formula  symmetry  system  method  IP [eV]
(100)-oriented ordered ZnSe$_{0.5}$S$_{0.5}$ surface  Pmn2$_{1}$, #31  3.9 Å thick layer  PBEsol  6.15